Calculated properties

Calculations on CaPtSiGe2 (I4mm) (-1.2% (110) biaxial strain) with PBEsol+SOC yield an electronic density of states near the Fermi level (within about 0.2 eV) of 0.309 states/eV per atom.
With HSE06 hybrid DFT, we obtain for LaAuO2 (R-3m) a theoretical lowest direct band-gap energy E_dir of 3.805 eV.
With DFT (PBEsol), we obtain for CdSiN2 (I-42d) (under biaxial strain of +2.4% in the (001) plane, other dimensions fixed) (remark: without LO-TO splitting) a top zone-centre optical mode of 851 cm⁻¹.
Calculations on CaMgAu2 (C2/m) with HSE06 hybrid DFT yield a theoretical VBM–CBM gap of 0.00 eV.
With HISS+SOC, we obtain for CdSn2Se2Te (P3m1) (-3% (0001) biaxial strain) an electronic density of states near the Fermi level (within about 0.2 eV) of 0.033 states/eV per atom, a strain energy Es of 13.35 meV per atom and a ⟨σ∥⟩ (tension positive) of -2.528 GPa.
With SG4, we obtain for BaSrMgAs2 (Cmc2_1) (0.5 GPa) a mean atomic volume of 29.2 Å³ per atom.
Calculations on CsRbMg2Cl6 (Fm-3m) with DFT (PBEsol) yield a static relative permittivity of 9.3.
With r2SCAN meta-GGA, we obtain for MgVGe (P4/nmm) (6 GPa) a mean atomic volume of 15.7 Å³ per atom.